Calculations on the reaction Si-H* + PCl3 → Si-PCl2* + HCl (ligand exchange on a hydrogen-ended surface) on dimerized silicon (100)-(2×1) with one Si–H bond per dimer atom (1.18 nm² cell) with HSE06-D3(BJ)//r2SCAN+rVV10 (remark: its k-points omit Γ, so the gap may be too wide) yield a lowest unoccupied level of the slab (after the step, with any gaseous product gone, relative to vacuum) of -3.69 eV.